DFT results

SnGe6SeTe6 (space group Cm), +4.5% uniaxial strain along [100], other dimensions held by PBE → electron effective mass 0.23 m_0
HfPN3 (space group Amm2) by PBEsol → mean atomic volume 14.3 Å³/atom
trigonal TiTaW2 (space group P-3m1), -1% strain applied along the [11-20] axis by PBEsol → N(E) within ~0.4 eV of EF 0.993 states/eV per atom, elastic strain energy 1.158 meV/atom, uniaxial tensile stress (negative in compression) -2.228 GPa
rhombohedral LiBe2BO3F2 (space group R32) by PBEsol → lowest optical phonon frequency at Γ (imaginary shown as negative) -240.4 cm-1, average high-frequency dielectric constant 2.424, orientationally averaged refractive index in the long-wavelength limit 1.557, Δn (ne − no) -0.080
NaTl-type LiIn by RPBE (remark: doubtful: it includes the strain energy of another functional's geometry) → formation energy per atom -0.25 eV per atom
HfSn3O8 (space group Cmmm), -1.5% biaxial strain in the (001) plane by GW (G0W0 from PBE) → computed band gap 3.16 eV
rhombohedral Mo4S7Se (space group R3m) by PBE → formation energy per atom -0.62 eV per atom
orthorhombic ZnSnPAs (space group I212121) by MACE-MPA-0 (machine-learned potential) → compression modulus 66 GPa